DFT results

When Pb₂SBr₂ (space group No. 63) is calculated with r2SCAN+rVV10, the average QTAIM atomic volume of Pb is 25.8 Å³, the average QTAIM atomic volume of S is 32.0 Å³ and the average QTAIM atomic volume of Br is 35.5 Å³.

When Hf₄Co₄Si₇ (space group No. 139) is calculated with r²SCAN, the average QTAIM atomic volume of Hf is 13.4 Å³, the average QTAIM atomic volume of Co is 12.1 Å³ and the average QTAIM atomic volume of Si is 14.6 Å³.

We ran r²SCAN on La₂Rh₃IrSb₄ (space group No. 115) and found that its average QTAIM atomic volume of La is 22.3 Å³, its average QTAIM atomic volume of Rh is 20.8 Å³, its average QTAIM atomic volume of Ir is 23.6 Å³ and its average QTAIM atomic volume of Sb is 21.8 Å³.

When r-BS (space group No. 166) is calculated with r2SCAN+rVV10, the average QTAIM atomic volume of B is 5.1 Å³ and the average QTAIM atomic volume of S is 22.4 Å³.

When Rb₂RuTa₃O₁₂ (space group No. 166) is calculated with r²SCAN, the average QTAIM atomic volume of Rb is 29.8 Å³, the average QTAIM atomic volume of Ru is 8.8 Å³, the average QTAIM atomic volume of Ta is 8.9 Å³ and the average QTAIM atomic volume of O is 15.2 Å³.

When C9H13N5S2 (space group P-1) is calculated with r2SCAN+rVV10, the average QTAIM atomic volume of C is 8.7 Å³, the average QTAIM atomic volume of H is 5.3 Å³, the average QTAIM atomic volume of N is 12.8 Å³ and the average QTAIM atomic volume of S is 30.7 Å³.

We ran r²SCAN on CaCuAsO4 (space group Imma) and found that its average QTAIM atomic volume of Ca is 11.9 Å³, its average QTAIM atomic volume of Cu is 13.6 Å³, its average QTAIM atomic volume of As is 7.7 Å³ and its average QTAIM atomic volume of O is 14.1 Å³.

When MgPdAg (space group No. 194) is calculated with r²SCAN, the average QTAIM atomic volume of Mg is 5.7 Å³, the average QTAIM atomic volume of Pd is 23.8 Å³ and the average QTAIM atomic volume of Ag is 19.9 Å³.

When Sc₃GaN (space group No. 63) is calculated with r²SCAN, the average QTAIM atomic volume of Sc is 12.6 Å³, the average QTAIM atomic volume of Ga is 31.8 Å³ and the average QTAIM atomic volume of N is 15.1 Å³.

When Ru₂IrGa₄ (space group No. 139) is calculated with r²SCAN, the average QTAIM atomic volume of Ru is 17.6 Å³, the average QTAIM atomic volume of Ir is 19.6 Å³ and the average QTAIM atomic volume of Ga is 12.5 Å³.

When LiTlPbI₄ (space group No. 11) is calculated with r2SCAN+rVV10, the average QTAIM atomic volume of Li is 3.9 Å³, the average QTAIM atomic volume of Tl is 33.3 Å³, the average QTAIM atomic volume of Pb is 27.6 Å³ and the average QTAIM atomic volume of I is 49.2 Å³.

When Ti₂O₂F₃ (space group No. 9) is calculated with r2SCAN+U, the average QTAIM atomic volume of Ti is 7.4 Å³, the average QTAIM atomic volume of O is 12.9 Å³ and the average QTAIM atomic volume of F is 13.3 Å³.